Calculated properties

We ran an optimally tuned hybrid (PBE-based) on Zn₃BeS₄ (space group R3m, No. 160) and found that its tuned share of exact exchange at short range is 34.2 % and its spread of the Wannier function that it's tuned on is 2.01 Å².
When Bi₂InNbO₇ (space group Imma, No. 74) is calculated with an optimally tuned hybrid (PBE-based), the tuned share of exact exchange at short range is 19.3 % and the spread of the Wannier function that it's tuned on is 1.92 Å².
We ran an optimally tuned hybrid (PBE-based) on BeGeN₂ (space group Pna2₁, No. 33) and found that its tuned share of exact exchange at short range is 25.2 % and its spread of the Wannier function that it's tuned on is 1.34 Å².
When zinc-blende cadmium selenide (space group F4̄3m, No. 216) is calculated with an optimally tuned hybrid (PBE-based), the tuned share of exact exchange at short range is 31.9 % and the spread of the Wannier function that it's tuned on is 2.90 Å².
We ran an optimally tuned hybrid (PBE-based) on m-zirconia and found that its tuned share of exact exchange at short range is 24.4 % and its spread of the Wannier function that it's tuned on is 1.11 Å².
We ran an optimally tuned hybrid (PBE-based) on ZnSnSbP (space group Cc, No. 9) and found that its tuned share of exact exchange at short range is 24.9 % and its spread of the Wannier function that it's tuned on is 4.12 Å².
We ran an optimally tuned hybrid (PBE-based) on CuTaO₃ (space group C2/m, No. 12) and found that its tuned share of exact exchange at short range is 32.5 % and its spread of the Wannier function that it's tuned on is 0.64 Å².
When Cu2ZnSiTe2S2 (space group C2) is calculated with an optimally tuned hybrid (PBE-based), the tuned share of exact exchange at short range is 26.4 % and the spread of the Wannier function that it's tuned on is 0.76 Å².
We ran an optimally tuned hybrid (PBE-based) on Sc₄Nb₄(TeO₄)(PO₄)₈(SO₄)₃ (space group P1, No. 1) and found that its tuned share of exact exchange at short range is 35.5 % and its spread of the Wannier function that it's tuned on is 0.87 Å².
When CuAlSnS4 (space group Imma) is calculated with an optimally tuned hybrid (PBE-based), the tuned share of exact exchange at short range is 26.8 % and the spread of the Wannier function that it's tuned on is 2.14 Å².
When gallium vanadate (space group I4̄, No. 82) is calculated with an optimally tuned hybrid (PBE-based), the tuned share of exact exchange at short range is 23.5 % and the spread of the Wannier function that it's tuned on is 1.03 Å².
We ran an optimally tuned hybrid (PBE-based) on Cu2InAlTe4 (space group I-4) and found that its tuned share of exact exchange at short range is 31.6 % and its spread of the Wannier function that it's tuned on is 3.21 Å².
When AlGeO₃ (space group P3̄1m, No. 162) is calculated with an optimally tuned hybrid (PBE-based), the tuned share of exact exchange at short range is 31.4 % and the spread of the Wannier function that it's tuned on is 0.85 Å².
When La2Zr2O7 (space group Fd-3m) is calculated with an optimally tuned hybrid (PBE-based), the tuned share of exact exchange at short range is 24.9 % and the spread of the Wannier function that it's tuned on is 1.34 Å².
We ran an optimally tuned hybrid (PBE-based) on Bi4As2S3 (space group P-3m1) and found that its tuned share of exact exchange at short range is 17.4 % and its spread of the Wannier function that it's tuned on is 6.66 Å².
When MgCd₂Se₂S (space group Cmc2₁, No. 36) is calculated with an optimally tuned hybrid (PBE-based), the tuned share of exact exchange at short range is 36.2 % and the spread of the Wannier function that it's tuned on is 2.67 Å².